## nickel monoaluminide in #221, randomly distributed Si_Al substitutional defects, defect-to-lattice-site ratio 6.1:100, corresponding to 12% of the aluminum positions
DFT (PBEsol) results
RMS atomic displacement from lattice sites: 0.06 Å
largest principal strain against the perfect crystal at equal volume, in any cell, uncertain by up to 2 points: 0.4 %

## Al2La in Fd-3m, antisite disorder, long-range order parameter 0.01, where 1 is ordered and 0 random
DFT (PBEsol) results
remark: the lattice partly rebuilt itself on relaxing; a cell changed shape, which a film might not allow; not fully relaxed
RMS atomic displacement from lattice sites: 1.34 Å
largest principal strain against the perfect crystal at equal volume, in any cell, uncertain by up to 2 points: 7.7 %

## rhodium in #225, randomly distributed Pt_Rh substitutional defects, concentration of 5.8 per 100 host sites
DFT (PBEsol) results
RMS atomic displacement from lattice sites: 0.02 Å
largest principal strain against the perfect crystal at equal volume, in any cell, uncertain by up to 2 points: 0.1 %

## ruthenium in #194, randomly distributed Rh_Ru substitutional defects, concentration of 6.2 per 100 host sites
DFT (PBEsol) results
RMS atomic displacement from lattice sites: 0.01 Å
largest principal strain against the perfect crystal at equal volume, in any cell, uncertain by up to 2 points: 0.1 %

## copper in #225, randomly distributed In_Cu substitutional defects, concentration of 5.8 per 100 host sites
DFT (PBEsol) results
RMS atomic displacement from lattice sites: 0.10 Å
largest principal strain against the perfect crystal at equal volume, in any cell, uncertain by up to 2 points: 0.3 %

## CuAl2 in I4/mcm, randomly placed Ge atoms on Al sites, 2.9 per 100 lattice sites, or 4% of the Al sites
DFT (PBEsol) results
RMS atomic displacement from lattice sites: 0.03 Å
largest principal strain against the perfect crystal at equal volume, in any cell, uncertain by up to 2 points: 0.8 %

## Ru2Al3 in #139, random substitution of aluminum by chlorine, 6.0 per 100 lattice sites, or 10% of the Al sites
DFT (PBEsol) results
RMS atomic displacement from lattice sites: 0.12 Å
largest principal strain against the perfect crystal at equal volume, in any cell, uncertain by up to 2 points: 1.4 %